| Compound | Space group | Method | Result |
|---|---|---|---|
| CaLaIn2 | P4/mmm | r²SCAN | La quadrupolar coupling constant C$_{Q}$ (absolute value) 33.5 MHz; highest NQR transition frequency for La 7.17 MHz; electric field gradient (EFG) V$_{zz}$ at indium nuclei 4.35 ×10²¹ V/m²; In quadrupolar asymmetry parameter η$_{Q}$ 0.18; In quadrupolar coupling constant C$_{Q}$ (absolute value) 81.2 MHz; highest NQR transition frequency for In 13.5 MHz |
| triclinic SrZnVP$_{2}$O$_{8}$ | P-1 | r2SCAN+U | Zn quadrupolar coupling constant C$_{Q}$ (absolute value) 18.0 MHz; highest NQR transition frequency for Zn 5.29 MHz; electric field gradient (EFG) V$_{zz}$ at vanadium nuclei 2.18 ×10²¹ V/m²; V quadrupolar asymmetry parameter η$_{Q}$ 0.78; V quadrupolar coupling constant C$_{Q}$ (absolute value) 2.75 MHz; highest NQR transition frequency for V 0.551 MHz |
| rhombohedral Cr$_{3}$MnNa$_{3}$O$_{8}$ | R-3m | r2SCAN+U | Mn quadrupolar coupling constant C$_{Q}$ (absolute value) 10.7 MHz; highest NQR transition frequency for Mn 3.18 MHz; electric field gradient (EFG) V$_{zz}$ at chromium nuclei 1.65 ×10²¹ V/m²; Cr quadrupolar asymmetry parameter η$_{Q}$ 0.48; Cr quadrupolar coupling constant C$_{Q}$ (absolute value) 5.98 MHz; highest NQR transition frequency for Cr 3.10 MHz |
| Er(OH)3 | P63/m | r²SCAN | H quadrupolar coupling constant C$_{Q}$ (absolute value) 0.311 MHz; highest NQR transition frequency for H 0.234 MHz |
| rhombohedral LaTl$_{2}$CsI$_{6}$ | R3 | r2SCAN+rVV10 | La quadrupolar coupling constant C$_{Q}$ (absolute value) 10.3 MHz; highest NQR transition frequency for La 2.20 MHz |
| O6 Sr2 Ta1 Tm1 | P2_1/c, monoclinic | r²SCAN | Ta quadrupolar coupling constant C$_{Q}$ (absolute value) 228 MHz; highest NQR transition frequency for Ta 46.5 MHz |
| tetragonal Sn$_{3}$GaAu$_{4}$La$_{2}$ | P-4m2 | r²SCAN | Ga quadrupolar coupling constant C$_{Q}$ (absolute value) 22.2 MHz; highest NQR transition frequency for Ga 11.1 MHz |
| orthorhombic CrK$_{2}$OF$_{5}$ | Cmcm | r2SCAN+U | Cr quadrupolar coupling constant C$_{Q}$ (absolute value) 3.05 MHz; highest NQR transition frequency for Cr 1.74 MHz; electric field gradient (EFG) V$_{zz}$ at oxygen nuclei -5.03 ×10²¹ V/m²; O quadrupolar asymmetry parameter η$_{Q}$ 0.04; O quadrupolar coupling constant C$_{Q}$ (absolute value) 3.11 MHz; highest NQR transition frequency for O 0.933 MHz |
| rhombohedral NaKCl$_{2}$ | R-3m | r2SCAN+rVV10 | Na quadrupolar coupling constant C$_{Q}$ (absolute value) 0.643 MHz; highest NQR transition frequency for Na 0.322 MHz; electric field gradient (EFG) V$_{zz}$ at chlorine nuclei -0.171 ×10²¹ V/m²; Cl quadrupolar asymmetry parameter η$_{Q}$ 0.00; Cl quadrupolar coupling constant C$_{Q}$ (absolute value) 0.338 MHz; highest NQR transition frequency for Cl 0.169 MHz |
| orthorhombic InBiO$_{4}$ | Cmmm | r²SCAN | In quadrupolar coupling constant C$_{Q}$ (absolute value) 113 MHz; highest NQR transition frequency for In 18.7 MHz |
| tetragonal Ga$_{4}$Mn$_{2}$Ti | I4/mmm | r²SCAN | Mn quadrupolar coupling constant C$_{Q}$ (absolute value) 46.6 MHz; highest NQR transition frequency for Mn 14.0 MHz; electric field gradient (EFG) V$_{zz}$ at gallium nuclei -5.07 ×10²¹ V/m²; Ga quadrupolar asymmetry parameter η$_{Q}$ 0.56; Ga quadrupolar coupling constant C$_{Q}$ (absolute value) 21.0 MHz; highest NQR transition frequency for Ga 11.0 MHz |
| KMgAs | P4/nmm | r2SCAN+rVV10 | Mg quadrupolar coupling constant C$_{Q}$ (absolute value) 2.69 MHz; highest NQR transition frequency for Mg 0.808 MHz; electric field gradient (EFG) V$_{zz}$ at arsenic nuclei 1.10 ×10²¹ V/m²; As quadrupolar asymmetry parameter η$_{Q}$ 0.00; As quadrupolar coupling constant C$_{Q}$ (absolute value) 8.30 MHz; highest NQR transition frequency for As 4.15 MHz |